Calculations on Nb_Si at an a-type edge threading dislocation in SiC in P6$_{3}$mc (polytype 4H, 1/3⟨11-20⟩(1-100) slip system, ξ = [0001], minimum-energy core among those found, linear defect density of 1 per 10.1 Å) with HSE06 on r2SCAN geometries (remark: the same calculation in r2SCAN missed its lab check in Si; may not be converged with the cell's size; a better reconstructed core would probably bind less) yield an E$_{b}$ to the dislocation (E$_{b}$ > 0 attractive), E$_{F}$ − E$_{VBM}$ = 0.97 eV of 3.31 eV and an E$_{b}$ to the dislocation (E$_{b}$ > 0 attractive), E$_{F}$ − E$_{VBM}$ = 1.89 eV of 4.17 eV. Calculations on perfect 60° dislocation with an interstitial F at its core, in Si in Fd-3m (Burgers vector 1/2⟨110⟩, line along ⟨110⟩, glide plane (111), core structure: glide set, with a 5/7 ring and its core atoms paired along the line, one defect per 15.4 Å of line) with HSE06 on r2SCAN geometries (remark: the same calculation in r2SCAN missed its lab check) yield a binding energy to the dislocation in charge state +1 (positive = attractive) of 1.17 eV and a binding energy to the dislocation in charge state -1 (positive = attractive) of 1.32 eV.